Calculated properties

We ran r²SCAN on PBEsol geometries on Al lattice sites left vacant at random in ScAl (space group Pm-3m) (6.1 defects per 100 lattice sites, i.e. 12% of the Al sublattice) and found that its approximate relative contribution of scandium to the PDOS at EF is 96 % and its approximate relative contribution of aluminum to the PDOS at EF is 4 %.
We ran harmonic transition-state theory on RPBE//rev-vdW-DF2 on AlHCl2(a) → AlHCl(a) + Cl(a) on the Co(0001) facet (remark: a bond is so stretched that an adsorbate may be little more than its pieces; the path may not begin at the reactant's pose) and found that its log10 k_fwd (s⁻¹) at 200 °C is 12.4, its log10 k_fwd (s⁻¹) at 300 °C is 12.4 and its log10 k_fwd (s⁻¹) at 400 °C is 12.4.
When a parallel bilayer of WS2 on MoS2 sliding from AbA BcB to AbA CaC stacking (site order bottom to top, uppercase = anion, coherently strained layers) is calculated with HSE06-D3(BJ) on r²SCAN+rVV10 geometries (remark: not checked against measurements), the change in the electrostatic potential step (top vacuum minus bottom vacuum) is 97.5 mV and the half the magnitude of the change in 2D out-of-plane polarization on switching is 0.432 pC/m.
When an N atom (bonded to 2 C and Si, and to Si of the surface) of intact adsorbed SiMe2(NMe2)2 on dried amorphous SiO2, with strained, exposed Si and 1.4 free OH per nm² (coverage 0.69 per nm²) is calculated with r²SCAN ΔSCF on r²SCAN+rVV10 geometries (remark: its lab check passed, but had no case like this; one small patch, and a learned potential made the glass; the surface is metastable, as it has a lower form), the nitrogen 1s ionisation energy referred to the adsorbate-free surface's vacuum level after calibration against a single measured line is 406.06 eV.
We ran r²SCAN+rVV10 on polar Pca2₁ orthorhombic HfO2 ((011)-oriented film, +3% biaxial strain) and found that its volume per cation is 34.37 Å3, its mean polar shift of the anions from ideal fluorite positions is 0.249 Å and its average in-plane stress (positive = tensile, negative = compressive) is 9.9 GPa.
We ran r²SCAN ΔSCF on r²SCAN+rVV10 geometries on a surface N atom (bonded to 3 Si; 3.7 Å below the adsorbate-free surface's top heavy atom) beside reacted CF3COOH (split into C2F3O2 (on Si) and H (on N)) on Si3N4 (amorphous, 4.3 NH2 + 4.3 NH per nm²) (at a coverage of 0.86/nm²) (remark: its lab check passed, but had no case like this; one small patch, and a learned potential made the glass; the surface is metastable, as it has a lower form; other products may be lower) and found that its nitrogen 1s ionisation energy referred to the adsorbate-free surface's vacuum level after calibration against a single measured line is 401.20 eV, its nitrogen 1s core-electron binding energy shift (ΔCEBE) from the same level in the substrate is 0.18 eV, its initial-state contribution to the N 1s core-level shift relative to the substrate peak is 0.37 eV and its final-state relaxation term in BE(N 1s) − BE(substrate N 1s) is -0.19 eV.
When a single K atom on freestanding graphene containing a 21.8° tilt grain boundary composed of 5-7 rings is calculated with RPBE on r²SCAN+rVV10 geometries (remark: the same calculation in r2SCAN+rVV10 missed its lab check), the binding energy at the most stable site, relative to the free atom (positive = bound) is 1.32 eV, the ETS (through-sheet penetration, free atom = 0) is 11.69 eV, the energy relative to an adatom on the pristine sheet at its deepest site is -0.43 eV and the ΔETS for passing through the sheet (ref. adatom on pristine sheet) is 12.58 eV.
When gaseous GaH2(NEt2) (name: (diethylamido)dihydridogallium) is calculated with r²SCAN-D4//ωB97X-D3(BJ) (remark: this method's mean absolute error is over its lab check's limit), the vertical ionization energy is 7.97 eV.
We ran PBE0-D3(BJ)//ωB97X-D3(BJ) on the gas-phase ion-pair formation e⁻ + Zr(OMe)2 → Zr(OMe)⁺ + OCH3⁻ + e⁻ (remark: not checked against measurements; a ground state's spin is unsure) and found that its thermochemical threshold at 0 K is 9.28 eV.
We ran transition-state theory on rev-vdW-DF2//r²SCAN+rVV10 on the reaction Ru(tmm)(CO)3 → C7H5O3Ru* + H* (by C-H scission; Ru(tmm)(CO)3 = tricarbonyl(trimethylenemethane)ruthenium) at a full inhibitor layer of acetylacetone (enol) (bound by Hacac → C5H7O2* + ½ H2; 2.5 per nm²), less one molecule per cell, on clean Ru(0001) (surface cell area 1.57 nm², p = 10 Pa) (remark: not checked against measurements; from a constrained structure, not a true saddle; the rate leaves out the wait in a deeper state, so may be far too fast; the top may be a constrained point on the way into the layer; with estimated vibrations) and found that its log10 of the net turnover frequency in s⁻¹ at 150 °C, neglecting competing reactions is 3.0, its log10 of the net turnover frequency in s⁻¹ at 250 °C, neglecting competing reactions is 2.3 and its log10 of the net turnover frequency in s⁻¹ at 350 °C, neglecting competing reactions is 1.8.
We ran HSE06 ΔSCF on r²SCAN+rVV10 geometries on a surface Zn atom (bonded to 4 O; 1.2 Å below the adsorbate-free surface's top heavy atom; one of 4 alike) beside reacted SiMe3Cl (split into C3H9Si (on O) and Cl (on Zn)) on hydroxylated (0001) surface of wurtzite ZnO with 5.6 bridging OH groups per nm² (at a coverage of 0.92/nm²) (remark: its lab check passed, but had no case like this; the slab has an unscreened polarization field; the slab's own field lowers the top's lines by roughly 0.2 eV against the substrate's; its calibration, in a metal, may not carry over; other products may be lower) and found that its zinc 2p3/2 ionisation energy referred to the adsorbate-free surface's vacuum level after calibration against a single measured line is 1024.53 eV.
When gaseous WF(NH2) (name: amidofluorotungsten) is calculated with B2GP-PLYP-D3(BJ)//ωB97X-D3(BJ) (remark: a ground state's spin is unsure), the ΔE_elec (quintet − triplet) is 0.04 eV.
When a Ga atom (bonded to 6 O; 3.51 Å from the defect) at an O vacancy holding one H (charge +1; as H on metal; the missing O was bonded to 2 In and 2 Zn; nearest metals Zn at 1.8 Å, Zn at 1.8 Å, In at 2.6 Å, In at 2.7 Å and Ga at 2.8 Å) in a-InGaZnO4 (cooling rate 270 K/ps) is calculated with r2SCAN meta-GGA (remark: such values missed their lab check; a learned potential made the glass; the sign means little, as η is near 1), the ⁷¹Ga quadrupolar coupling constant C_Q is 8.7 MHz and the asymmetry parameter of the nuclear quadrupole interaction is 0.91.
When tetrakis(tert-butoxo)hafnium adsorbed on a-TiO2 with an OH site density of 4.1 sites/nm² (surface cell area 1.46 nm², p = 10 Pa) is calculated with transition-state theory on r²SCAN+rVV10 (remark: not checked against measurements; crowded by its periodic images; one patch of a glass that a learned potential made), the log10 of the equilibrium fractional coverage by the intact molecule at 250 °C, ignoring reactions is 0.0.
When the reaction N2* → 2 N* on Hf/N-terminated HfN(100) is calculated with harmonic transition-state theory on rev-vdW-DF2 (remark: this method missed its lab check on barriers; the program warned about an electronic state; a much lower path may exist; an earlier saddle may be higher), the log10 k_fwd (s⁻¹) at 200 °C is -15.9, the log10 k_fwd (s⁻¹) at 300 °C is -11.2, the log10 k_fwd (s⁻¹) at 400 °C is -7.9, the log10(k_rev/s⁻¹) at 300 °C, per site at unit coverages is 3.0 and the log10 of the reactive sticking coefficient at 300 °C is -20.4.
We ran r2SCAN meta-GGA on wurtzite GaN co-doped with Ca (16.7% of cation sites) and Si (16.7% of cation sites) (stress-free, Ga32Ca8Si8N48 SQS supercell, one configuration, monodomain) (remark: not checked against measurements) and found that its elastic constant C11 is 279 GPa, its elastic constant C12 is 120 GPa, its elastic constant C13 is 96 GPa, its elastic constant C33 is 282 GPa and its elastic constant C44 is 77 GPa.
When the F_O defect in theta-aluminum oxide (charge 0, spin 1/2, on the O site with 3 Al at a mean 1.79 Å, about Cs symmetry, nucleus: O with 4 Al at 1.80 to 1.99 Å, 1.8 Å from the atom with the most spin, mean of 2 alike) is calculated with PBEsol on HSE06 geometries (remark: this charge is never the stable one), the ¹⁷O Fermi contact term is -66.7 MHz, the anisotropic ¹⁷O hyperfine coupling constant b (A∥ = a + 2b) is -5.69 MHz, the quadrupolar coupling constant χ of oxygen-17 is -0.75 MHz and the spin density integrated over the atom's Voronoi cell is 0.049 electrons.
When gaseous ZnCl2(SMe2)⁻ (doublet, anion of: dichloro(dimethyl sulfide)zinc) is calculated with ωB97X-D3(BJ), the stockholder (Hirshfeld) charge on Zn is 0.02 e, the lowest Cl Hirshfeld atomic charge is -0.50 e, the maximum Hirshfeld atomic charge q_max(Cl) is -0.47 e, the Hirshfeld charge on the dimethyl sulfide ligand is -0.04 e, the Hirshfeld spin population on the Zn atom is 0.76 and the lowest integrated spin density on a single Cl atom (Hirshfeld partitioning) is 0.07.
We ran B2GP-PLYP-D3(BJ)//ωB97X-D3(BJ) on the electron-induced dipolar dissociation of gaseous ZnFI into I⁻ and ZnF⁺ (remark: not checked against measurements) and found that its thermochemical threshold at 0 K is 9.73 eV.
When the gas-phase dissociative electron attachment e⁻ + SnEt3 → SnEt2 + C2H5⁻ is calculated with r²SCAN-D4//ωB97X-D3(BJ) (remark: not checked against measurements), the thermochemical threshold at 0 K is 1.89 eV.
We ran ωB97X-D3(BJ) on gaseous IrOCl4⁺ (singlet, rearranged, cation of: tetrachlorooxoiridium) and found that its Ir–O distance is 1.635 Å and its smallest Ir–Cl separation is 2.185 Å.
When a lone manganese adatom on monolayer WSe2 is calculated with transition-state theory on HSE06//r²SCAN+rVV10 with r²SCAN+rVV10's prefactor (remark: the same calculation in r2SCAN+rVV10 missed its lab check on barriers; only a scale, as the barrier is under 3 kT), the hopping rate per path in the easiest direction at 25 °C is 2.6e+12 s⁻¹, the hopping rate per path in the easiest direction at 100 °C is 2.8e+12 s⁻¹, the hopping rate per path in the easiest direction at 250 °C is 3e+12 s⁻¹ and the hopping rate per path in the easiest direction at 400 °C is 3.1e+12 s⁻¹.
We ran optB88-vdW//rev-vdW-DF2 on surface decomposition of C2H5* to CH3CH* + H* on the Si termination of tetragonal-phase MoSi2(112) (remark: the same calculation in rev-vdW-DF2 missed its lab check; the barrier may be too low, as DFT didn't follow the whole path) and found that its transition-state energy relative to the adsorbed reactant is 1.54 eV.
We ran r²SCAN + T-matrix and Boltzmann transport on the Se_As defect in cubic boron arsenide (space group F-43m) (q = +1, n_def = 1 × 10²⁰ cm⁻³, no scattering by free carriers) (remark: this method missed its lab check on dopants that give free carriers) and found that its decrease in the lattice contribution to the thermal conductivity at 300 K is 52 % and its 1/κ_defective − 1/κ_pristine at 300 K is 0.73 m K/kW.
We ran B3LYP-D4/C-PCM on the second intermediate in the aqueous cleavage of the Si-Cl bond of SiCl3-Cl by water (helped by HF) (3 further explicit waters, etchant at 1 mol/L, associative path; at this point: adduct) and found that its interatomic distance r(Si-Cl) for the bond to the departing group is 2.237 Å.
We ran harmonic transition-state theory on r²SCAN+rVV10//rev-vdW-DF2 on MoOCl4* dissociation to MoOCl3* + Cl* on CH3/Mo(110) with 7.1 CH3 species/nm² (slab area 1.12 × 10⁻¹⁴ cm² per cell) (remark: the same calculation in rev-vdW-DF2 missed its lab check on clean surfaces' barriers; the layer rearranges into a higher form than its reference, and a lower one may exist; the barrier may be too high, as the path starts above the reactants' lowest state; may be too fast, as any rise to the separated fragments isn't counted) and found that its log10 k_fwd (s⁻¹) at 200 °C is 4.6, its log10 k_fwd (s⁻¹) at 300 °C is 6.0 and its log10 k_fwd (s⁻¹) at 400 °C is 7.0.
We ran B2GP-PLYP-D3(BJ)//ωB97X-D3(BJ) on the gas-phase dissociative electron attachment e⁻ + AlH3(NMe3) → AlH2(NMe3) + H⁻ (remark: not checked against measurements) and found that its thermochemical threshold at 0 K is 3.19 eV.
We ran GGA-PBEsol on Cl substituting for Ru at the coincidence interface of RuAl(110) with Ti(0001) (one solute atom per 1.26 nm², matched at 10:18 surface cells, rotated by 5.3°, Ti strained by -2.2% and -4.2%) (remark: the same calculation in r2SCAN missed its lab check; an idealized interface, with no sites tried inside the Ti; a lower structure may exist; a lower, rearranged form isn't counted; the conductor would break within itself first) and found that its Rice-Wang ΔW_sep per solute, solute retained on the cleaved Ti surface (< 0 embrittling) is -4.06 eV.
We ran BEEF-vdW on rescaled rev-vdW-DF2 geometries on one Br atom replacing one Si atom 4.1 Å under the Si-terminated (10-12) face of NbSi2 (remark: the same calculation in rev-vdW-DF2 missed its lab check on pure metals) and found that its Br-for-Si substitutional energy with μ(Br) = E(HBr, gas) − ½E(H2, gas) and μ(Si) = E(solid Si) per atom is 3.18 eV.
We ran HSE06 on r²SCAN geometries on an O atom (bonded to 4 In; 3.82 Å from the defect) at an O vacancy holding two H (charge +2; as one H on metal and a hydroxyl; the missing O was bonded to 1 In and 2 Ga; nearest metals Ga at 1.7 Å, Ga at 2.2 Å, In at 2.4 Å, In at 3.2 Å and Ga at 3.4 Å) in amorphous oxide of In and Ga in the atomic ratio 3:1 (remark: such values missed their lab check; a learned potential made the glass; includes a lasting rearrangement of the glass) and found that its ¹⁷O quadrupolar coupling constant C_Q is 1.29 MHz.
We ran LAK on r²SCAN geometries on an In atom (bonded to 6 O; 3.63 Å from the defect) at interstitial H (charge -1; as H on metal; nearest metals In at 1.9 Å, In at 2.2 Å, In at 2.5 Å, In at 2.6 Å and Zn at 3.2 Å) in amorphous In-Ga-Zn oxide (In:Ga:Zn = 4:1:1) (remark: such values missed their lab check, which had only other elements; a learned potential made the glass; usually not the lowest form at this charge; includes a lasting rearrangement of the glass) and found that its nuclear quadrupole interaction constant C_Q(¹¹⁵In) is 193 MHz.
We ran r2SCAN meta-GGA on the Si_N defect in GaN (gallium nitride) (μ_tot(q = +2) = 1 μB, μ_tot(q = +1) = 2 μB, q = +2 in a metastable atomic configuration) (remark: one charge is never the lowest (negative U); the same atoms are lower as another defect; such energies were too low in their lab check) and found that its vertical optical emission energy, conduction band to defect, charge +2 before capture is 1.89 eV and its optical ionization energy (vertical) for hole detrapping from charge +2 is 0.48 eV.